Formula, Case, Theory, Remark, Thermodynamic threshold energy at 0 K [eV]
gas-phase DEA reaction TiCl(NH2)2 + e⁻ → Ti(NH2)2 + Cl⁻, -, CCSD(T)//ωB97X-D3(BJ), not checked against measurements, 1.63
gas-phase dissociative ionization e⁻ + GaHMeCl → GaHCl⁺ + CH3 + 2 e⁻, -, B2GP-PLYP-D3(BJ)//ωB97X-D3(BJ), not checked against measurements, 10.66
gas-phase EI fragmentation IrF3(NH2) + e⁻ → [IrF2(NH2)]⁺ + F + 2e⁻, -, PBE0-D3(BJ)//ωB97X-D3(BJ), not checked against measurements, 12.53
gas-phase ion-pair formation e⁻ + Hf(SiH3)(OMe)3 → Hf(SiH3)(OMe)2⁺ + OCH3⁻ + e⁻, -, PBE0-D3(BJ)//ωB97X-D3(BJ), not checked against measurements, 9.89
gas-phase dissociative ionization e⁻ + AlMe2(OtBu) → AlMe2 + OtBu⁺ (rearranged) + 2 e⁻, -, B2GP-PLYP-D3(BJ)//ωB97X-D3(BJ), not checked against measurements, 10.94
gas-phase dissociative ionization e⁻ + SiH3(OtBu) → SiH3 + OtBu⁺ (rearranged) + 2 e⁻, -, r2SCAN-D4//ωB97X-D3(BJ), not checked against measurements, 10.33
reaction WF4Cl2(g) + e⁻ → WF4Cl⁻(g) + Cl(g), -, B2GP-PLYP-D3(BJ)//ωB97X-D3(BJ), not checked against measurements, 0.47
gas-phase DEA reaction CHF2CHF + e⁻ → C2HF3 + H⁻, "parent molecule: 1,2,2-trifluoroethyl radical", ωB97M-V//ωB97X-D3(BJ), not checked against measurements, 1.06
gas-phase ion-pair formation e⁻ + EtPO3H2 → CH2P(O)(OH)2⁻ + CH3⁺ + e⁻, parent molecule: ethylphosphonic acid, r2SCAN-D4//ωB97X-D3(BJ), not checked against measurements, 11.97
gas-phase ion-pair formation e⁻ + Fe(CO)4(CNMe) → Fe(CO)4⁺ + CNMe⁻ (as loosely held pieces) + e⁻, CNMe: methyl isocyanide, ωB97M-V//ωB97X-D3(BJ), not checked against measurements; far from the other functionals; the double hybrid and the other functionals disagree; a ground state's spin is unsure, 8.76
the gas-phase ion-pair formation e⁻ + EtNH2 → NH2CH2CH2⁺ (rearranged) + H⁻ + e⁻, parent molecule: ethylamine, ωB97M-V//ωB97X-D3(BJ), not checked against measurements, 8.71
gas-phase dissociative ionization e⁻ + Mo(MeCp)(CO)2 → Mo(MeCp)(CO)⁺ + CO + 2 e⁻, -, ωB97M-V//ωB97X-D3(BJ), not checked against measurements, 8.16